Ga at the Zn position in ordered Cs$_{0.5}$Rb$_{1.5}$ZnSn (Pm, #6) (1 in 8) was studied in DFT-LDA (remark: doubtful: it includes the strain energy of another functional's geometry), where its ΔE$_{sub}$ equals -0.3 eV.

Within MACE-MPA-0 (machine-learned potential), the Sc$_3$Mn$_2$PdGe$_3$(010) surface (Amm2, #38) (22.5 Å film) (remark: not the ground state) is found to have a surface energy σ of 1.6 J/m².

A neutral Ir vacancy in SrIr4Zn8 (C2/m) (26-atom cell) was studied in DFT (PBEsol), where its D(E) averaged from about 0.4 eV below to about 0.4 eV above E$_F$ equals 0.416 states/eV per atom.

SnGe$_5$ (Cmc2$_1$, #36) was studied in hybrid DFT (HSE06), where its calculated minimum direct band gap equals 0.304 eV.

Within r2SCAN+D3(BJ)-ATM, Se substituting for S (site 2 of 3) in Ta2PdS6 (C2/m) (1 in 18) is found to have a ΔE$_{sub}$ of 0.4 eV.

A neutral Al-on-Au antisite (5-fold site) in SrAu2Al2 (P4/nmm) (40-atom cell) was studied in OFR2, where its D(E) averaged from about 0.4 eV below to about 0.4 eV above E$_F$ equals 0.445 states/eV per atom.

Within MACE-MPA-0 (machine-learned potential), CuAl3 (R-3m) is found to have a V/N of 15 Å³/atom.

A neutral Te monovacancy (next to 1 Cr and 3 Cu) in BaCuCrTe$_3$ (P2$_1$/m, #11) (24-atom cell, from the pure elements) was studied in r2SCAN+rVV10 (remark: doubtful: it includes the strain energy of another functional's geometry), where its E$_{form}$ equals 2.9 eV.

Within r2SCAN+D3(BJ), Sn$_3$PtS$_8$ (R$\bar{3}$m, #166) is found to have a hole eff. mass (directional harmonic avg.) of 0.982 m_e.

A neutral Si-on-Sn antisite in Zr$_5$Sn$_3$Si (P6$_3$/mcm, #193) (36-atom cell) was studied in DFT (PBEsol), where its D(E) averaged from about 0.4 eV below to about 0.4 eV above E$_F$ equals 0.585 states/eV per atom.

Within DFT (PBEsol), FeBiO4 (I41md) is found to have an elastic stiffness coefficient c$_{13}$ of 92.62 GPa, an elastic stiffness coefficient c$_{33}$ of 374.3 GPa, an elastic stiffness coefficient c$_{44}$ of 48.04 GPa, a largest on-site spin moment of 2.553 Bohr magnetons, a ν$_{VRH}$ of 0.345 and a longitudinal wave velocity of the polycrystalline aggregate of 4.665 km s⁻¹.

Within DFT (r2SCAN), a neutral Ti-on-Ru antisite in Ba$_2$TiRuO$_6$ (P4/mmm, #123) (40-atom cell) is found to have a D(E) averaged from about 0.4 eV below to about 0.4 eV above E$_F$ of 0.344 states/eV per atom.

Zr at the Ta position (next to 4 Ge and 1 Si) in ordered TaVGe$_{0.5}$Si$_{0.5}$ (P4mm, #99) (1 in 8) was studied in DFT (r2SCAN), where its D(E) averaged from about 0.4 eV below to about 0.4 eV above E$_F$ equals 0.493 states/eV per atom.

the La$_2$Pd$_2$In(100) surface (P4/mbm, #127) (3.9 Å film) was studied in DFT (r2SCAN) (remark: doubtful), where its D(E) averaged from about 0.2 eV below to about 0.2 eV above E$_F$ equals 0.813 states/eV per atom.

PdPtCo2Ge2 (P4mm) was studied in hybrid DFT (HSE06), where its D(E) averaged from about 0.4 eV below to about 0.4 eV above E$_F$ equals 0.223 states/eV per atom, its spin polarisation in the vicinity of the Fermi level equals -19.22 % and its largest on-site spin moment equals 1.495 Bohr magnetons.

Within DFT (PBEsol), In substituting for Al in VMoMnFeAl (R3m) (1 in 7) is found to have a D(E) averaged from about 0.4 eV below to about 0.4 eV above E$_F$ of 0.674 states/eV per atom.

Within DFT (PBEsol), CuSbSe (Pmn21) is found to have a D(E) averaged from about 0.2 eV below to about 0.2 eV above E$_F$ of 0.334 states/eV per atom, a Hill shear modulus of 22.85 GPa, a modulus of elasticity (Hill average) of 62.56 GPa, a ν$_{VRH}$ of 0.369, a longitudinal wave velocity of the polycrystalline aggregate of 3.946 km s⁻¹ and a polycrystalline transverse sound velocity of 1.797 km s⁻¹.

Within hybrid DFT (HSE06), the (110) surface of MgTiZn2 (Fm-3m) (8.9 Å film) (remark: doubtful) is found to have a D(E) averaged from about 0.2 eV below to about 0.2 eV above E$_F$ of 0.415 states/eV per atom.

La at the Nb position in Nb$_3$Se$_4$ (P6$_3$/m, #176) (1 in 12) was studied in AM05, where its D(E) averaged from about 0.4 eV below to about 0.4 eV above E$_F$ equals 0.425 states/eV per atom.

Within DFT (PBEsol), a neutral W monovacancy (site 5 of 6) in TiTaW$_{14}$ (Cmmm, #65) (32-atom cell) is found to have a D(E) averaged from about 0.4 eV below to about 0.4 eV above E$_F$ of 0.551 states/eV per atom.

Within DFT (r2SCAN), a neutral O interstitial in PtNi$_6$Sn (P$\bar{6}$m2, #187) (24-atom cell) (remark: doubtful) is found to have a net μ$_{spin}$ per cell of 8.547 Bohr magnetons.

Cd at the Ag position in MgAg$_2$SnS$_4$ (P$\bar{4}$2m, #111) (1 in 8) was studied in DFT (r2SCAN), where its ΔE$_{sub}$ equals -0.3 eV.

Within DFT (r2SCAN), the neutral Ac self-interstitial in AcOH (R$\bar{3}$m, #166) (24-atom cell) (remark: doubtful) is found to have a net μ$_{spin}$ per cell of 0.000 Bohr magnetons and a largest on-site spin moment of 0.000 Bohr magnetons.

The (010) surface of IrCuB (Fdd2) (9.9 Å film) was studied in r2SCAN+SOC, where its D(E) averaged from about 0.2 eV below to about 0.2 eV above E$_F$ equals 0.287 states/eV per atom.